Calculated properties

Q: What does N12 give for FeGa in R-3m (remark: doubtful: it includes the strain energy of another functional's geometry)?
A: The E_form is -0.3 eV per atom.

Task: estimate the PET-OMAD-S (machine-learned potential) result for N substituting for S (NS) (site 3 of 3) in monoclinic S4Sc8Se3 in C2/m (substitution level 1/8).
Answer: energy of substitution 0.8 eV

Q: What does WC give for tetragonal CuNb2Sb3 in P-4m2?
A: The electronic density of states near the Fermi level (within about 0.4 eV) is 0.597 states/eV per atom.

Q: What does rVV10 give for a sheet of HfPt2S3Se3 in Cm (3 layers)?
A: The cleavage energy is 0.5 J m⁻².

Task: estimate the DFT-r2SCAN result for the (110) surface of cubic GaRhSb in F-43m (slab thickness = 10.8 Å).
Answer: work function 4.7 eV

Q: What does DFT-HSE06 give for the (110) surface of tetragonal CuTi3Zn2 in P4/mmm (slab thickness = 3.9 Å) (remark: doubtful: it includes the strain energy of another functional's geometry)?
A: The E_surf is 1.8 J m⁻².

Task: estimate the DFT-PBEsol result for the (010) surface of In3AlN2As2 in Cm (5.5 Å film).
Answer: electron affinity (EA) 4.4 eV

Task: estimate the r²SCAN+D3(BJ) result for P substituting for S (site 2 of 6) in Hf5S6Te4 in P3m1 (1 in 18).
Answer: lattice parameter along the a axis 3.750 Å, cell parameter along the c axis 31.18 Å, mean dopant–neighbour distance over the 3 closest atoms 2.551 Å and change in cell volume per atom -0.519 %

Task: estimate the DFT-HSE06 result for a neutral Y vacancy (VY) in tetragonal GaRh2SiY in P4/nmm (periodic cell with 30 atoms).
Answer: electronic density of states near the Fermi level (within about 0.4 eV) 0.382 states/eV per atom

Q: What does DFT-r2SCAN give for neutral antisite Nb on the Br sublattice (NbBr) (site 1 of 3) in orthorhombic Br9Cs5Nb2S4 in Immm (periodic cell with 40 atoms) (remark: doubtful)?
A: The calculated largest gap near EF is 1.278 eV.

Q: What does SCAN+rVV10 give for tetragonal CuGeZr in I4/mmm?
A: The electronic density of states near the Fermi level (within about 0.4 eV) is 0.338 states/eV per atom.

Task: estimate the DFT-PBEsol result for neutral antisite Al on the Co sublattice (AlCo) (next to 4 Al, 4 Co, 2 Ni and 2 Rh) in orthorhombic Al3Co6Ni2Rh in Fmmm (36-atom simulation cell, with respect to the elemental phases) (remark: doubtful: it relaxed to a cell whose proportions differ from the given one's by over 8%).
Answer: E_f -0.9 eV

Q: What does DFT (LDA) give for As substituting for P (AsP) in rhombohedral Hf2PSe in R3m (with 14.3% arsenic)?
A: The electronic density of states near the Fermi level (within about 0.4 eV) is 0.555 states/eV per atom.

Task: estimate the DFT-r2SCAN result for the (11-20) surface of rhombohedral BInP2 in R3m (slab thickness = 9.1 Å).
Answer: IP 5.0 eV

Task: estimate the evGW0@PBEsol result for S substituting for O (SO) (next to 3 Ca and 3 Mg) in trigonal Ca2MgO3 in P-3m1 (substitution level 1/12).
Answer: calculated largest gap near EF 5.836 eV and calculated gap between the highest occupied and lowest unoccupied levels 5.836 eV

Q: What does DFT-HSE06 give for the (010) surface of Pb5SSe2Te2 in C2/m (6.6 Å film)?
A: The IP is 4.5 eV.

Task: estimate the DFT-r2SCAN result for the (001) surface of tetragonal Cu8Ni in I4/mmm (slab thickness = 5.3 Å) (remark: doubtful).
Answer: electronic density of states near the Fermi level (within about 0.2 eV) 0.407 states/eV per atom

Q: What does DFT (LDA) give for monoclinic C8Hf3Ta3W2 in P2/m?
A: The calculated band gap is 0.0 eV.

Task: estimate the optB86b-vdW result for the (100) surface of tetragonal AuNiPdTi in I-4m2 (slab thickness = 11.5 Å) (remark: doubtful: it includes the strain energy of another functional's geometry).
Answer: E_surf 2.2 J m⁻²

Q: What does DFT-r2SCAN give for the (100) surface of In5PAs4 in I4/mmm (6.0 Å film)?
A: The mean NN distance is 2.756 Å, the film thickness t from the outermost nuclear positions is 4.018 Å and the shortest interatomic contact is 2.686 Å.

Task: estimate the DFT-PBEsol result for orthorhombic Cu2TaV3 in Amm2.
Answer: calculated band gap 0.0 eV

Task: estimate the DFT-r2SCAN result for a neutral Pd vacancy in MoPd12 in Im-3 (26-atom cell).
Answer: electronic density of states near the Fermi level (within about 0.4 eV) 1.103 states/eV per atom

Q: What does DFT-HSE06 give for monoclinic Ag2CdSSe3Si in Cm?
A: The shortest interatomic contact is 2.140 Å.

Task: estimate the DFT-PBEsol result for the (010) surface of MgInBr3 in Pnma (3.9 Å film).
Answer: IP 6.1 eV